Simulation summary

Within rev-vdW-DF2, NO* dissociation to N* and O* on the Si-terminated TaSi2(10-12) surface (remark: the surface itself rearranges) is found to have a N-O distance in the transition state (breaking bond) of 1.70 Å, a magnitude of the transition state's imaginary frequency (rigid slab) of 359 cm-1, a net Bader charge on the adsorbate in the transition state of -2.13 e and a zero-point correction to the forward barrier of -0.04 eV.
the reaction NO* → N* + O* on Co/Si-terminated CoSi2(110) was studied in rev-vdW-DF2, where its N-O distance in the transition state (breaking bond) equals 1.80 Å, its magnitude of the transition state's imaginary frequency (rigid slab) equals 369 cm-1, its net Bader charge on the adsorbate in the transition state equals -2.09 e and its zero-point correction to the forward barrier equals -0.07 eV.
the reaction N2O* → N2* + O* on Ru(0001) precovered with 7.9 CO per nm² (1.02 nm² cell) was studied in rev-vdW-DF2, where its N-O distance in the transition state (breaking bond) equals 1.66 Å, its magnitude of the transition state's imaginary frequency (rigid slab) equals 463 cm-1, its net Bader charge on the adsorbate in the transition state equals -1.09 e and its zero-point correction to the forward barrier equals -0.03 eV.